DFT results

compound, system, method, remark, result
low-density amorphous InGaZnO4 (5.24 g/cm³), "Zn atom (bonded to 4 O at 1.93 to 2.08 Å), defect-free quenched configuration #5", LAK on r2SCAN geometries, such values missed their lab check; a learned potential made the glass, quadrupole coupling C_Q of ⁶⁷Zn 20.8 MHz
a-InZnO (In:Zn = 1:5), "Zn atom (bonded to 3 O; to 4 O without the defect; 1.66 Å from the defect) at an O vacancy (charge 0; the missing O was bonded to 4 Zn; nearest metals Zn at 1.4 Å, Zn at 1.7 Å, Zn at 2.1 Å, Zn at 2.5 Å and Zn at 3.6 Å)", r2SCAN meta-GGA, such values missed their lab check; a learned potential made the glass, quadrupole coupling C_Q of ⁶⁷Zn -15.9 MHz; field-gradient asymmetry η 0.79
amorphous In-Ga-Zn-O (In:Ga:Zn = 2:1:1), "Zn atom (bonded to 4 O; 2.35 Å from the defect) at interstitial H (charge -1; as H on metal; nearest metals In at 1.7 Å, Zn at 2.3 Å, Ga at 3.0 Å, In at 3.4 Å and In at 3.4 Å)", r2SCAN meta-GGA, such values missed their lab check; a learned potential made the glass; usually not the lowest form at this charge, quadrupole coupling C_Q of ⁶⁷Zn -21.4 MHz; field-gradient asymmetry η 0.66
amorphous In-Ga-Zn-O (In:Ga:Zn = 1:3:2), "Zn atom (bonded to 4 O; 3.40 Å from the defect) at an O vacancy (charge +2; the missing O was bonded to 3 Ga; nearest metals Ga at 1.9 Å, Ga at 1.9 Å, Ga at 2.4 Å, Zn at 2.7 Å and Zn at 3.1 Å)", LAK on r2SCAN geometries, such values missed their lab check; a learned potential made the glass, quadrupole coupling C_Q of ⁶⁷Zn -16.2 MHz
a-InZnO (In:Zn = 1:2), "Zn atom (bonded to 4 O; 2.52 Å from the defect) at interstitial H (charge -1; as a hydroxyl; nearest metals Zn at 2.5 Å, Zn at 2.5 Å, Zn at 2.7 Å, In at 2.9 Å and Zn at 3.1 Å)", HSE06 on r2SCAN geometries, "such values missed their lab check; a learned potential made the glass; it may ionize in a larger cell; metals trap two of the electrons, and in HSE06 such forms are almost never as stable as charge +1; includes a lasting rearrangement of the glass", quadrupole coupling C_Q of ⁶⁷Zn 13.3 MHz
amorphous In-Ga-Zn-O (In:Ga:Zn = 1:1:2), "Zn atom (bonded to 4 O; 3.80 Å from the defect) at an O vacancy (charge +2; the missing O was bonded to 1 In and 3 Zn; nearest metals In at 2.1 Å, Zn at 2.3 Å, Zn at 2.5 Å, Zn at 2.8 Å and Ga at 3.4 Å)", HSE06 on r2SCAN geometries, such values missed their lab check; a learned potential made the glass, quadrupole coupling C_Q of ⁶⁷Zn 21.1 MHz
amorphous In-Ga-Zn-O (In:Ga:Zn = 3:1:2), "Zn atom (bonded to 5 O at 2.04 to 2.22 Å), defect-free quenched configuration #6", r2SCAN meta-GGA, such values missed their lab check; a learned potential made the glass, quadrupole coupling C_Q of ⁶⁷Zn -6.7 MHz; field-gradient asymmetry η 0.86
amorphous In-Ga-Zn oxide (In:Ga:Zn = 1:1:4), "Zn atom (bonded to 4 O; to 5 O without the defect; 3.51 Å from the defect) at an O vacancy (charge +2; the missing O was bonded to 1 Ga and 3 Zn; nearest metals Zn at 1.8 Å, Zn at 2.3 Å, Zn at 2.3 Å, Ga at 2.3 Å and Ga at 3.2 Å)", LAK on r2SCAN geometries, such values missed their lab check; a learned potential made the glass; includes a lasting rearrangement of the glass, quadrupole coupling C_Q of ⁶⁷Zn -10.4 MHz